Simulation summary

an O vacancy in amorphous In-Sn-Zn oxide (In:Sn:Zn = 4:1:1), mean over sites by HISS (remark: a learned potential made the glass; leaves out levels buried in the valence band, so may be too shallow; some of its traps are shallow in r2SCAN, and may ionise in a larger cell) -> ε_def − E_CBM (occupied Kohn-Sham level), q = 0 -1.22 eV